P2H (C2/m) / optB88-vdW / magnetic moment 0.00 μB per atom
InGeSe3 (P-31m, No. 162) / r²SCAN / magnetic moment 0.00 μB per atom
ScGeTe4 (Cmc21) / HSE06+D3 / magnetic moment 0.00 μB per atom
Ba2InO3Cl (P4/nmm, No. 129) / r²SCAN / magnetic moment 0.00 μB per atom
Ba2SrMoO6 (P21/c, No. 14) / r²SCAN / magnetic moment 0.00 μB per atom
YCuTe2 (P3m1) / r²SCAN / magnetic moment 0.00 μB per atom
SrZnGe2 (Cmcm, No. 63) / r²SCAN / magnetic moment 0.00 μB per atom
La(CN2)F (Cmcm, No. 63) / HSE / magnetic moment 0.00 μB per atom
cadmium sulfide (P6222, No. 180) / HSE06+D3 / magnetic moment 0.00 μB per atom
K2W(O2)4 (R-3c) / r2SCANh / magnetic moment 0.00 μB per atom
YZnAlGe2 (P3m1) / r²SCAN / magnetic moment 0.00 μB per atom
KHf3Te6 (C2/m, No. 12) / r²SCAN / magnetic moment 0.00 μB per atom
Cr3Ta8O24 (Pmm2, No. 25) / r2SCAN+U (remark: the magnetic order is undecided) / magnetic moment 0.08 μB per atom
Rb2Zn2O3 (P21/c, No. 14) / r²SCAN / magnetic moment 0.00 μB per atom
Ra3WO6 (Fm-3m, No. 225) / r²SCAN / magnetic moment 0.00 μB per atom
LiCaP (Pnma) / r2SCAN+U / magnetic moment 0.00 μB per atom
Ti2CdN (P63/mmc, No. 194) / r²SCAN / magnetic moment 0.00 μB per atom
Ca2PF (Pnma, No. 62) / HSE / magnetic moment 0.00 μB per atom
TiNi2B4 (Immm, No. 71) / r²SCAN / magnetic moment 0.00 μB per atom
Y2Au2In (P4/mbm) / r²SCAN / magnetic moment 0.00 μB per atom
Ba6Mg11F34 (P-1, No. 2) / r²SCAN / magnetic moment 0.00 μB per atom
arsenic dioxide (Pnma, No. 62) / HSE06+D3 / magnetic moment 0.00 μB per atom
Ti3SnN (Pm-3m, No. 221) / r²SCAN / magnetic moment 0.58 μB per atom
HoPd5As (P4/mmm, No. 123) / r²SCAN (remark: 4f moments left out) / magnetic moment 0.00 μB per atom